Calculated properties

Be1 Cs2 Mn2 Se4 (P4_2/nnm) by r²SCAN → net magnetic moment μ 0.00 μB/atom
ThPdPb (F-43m) by r²SCAN → mass per unit volume 11.33 g/cm^3, cohesive energy per atom 5.10 eV per atom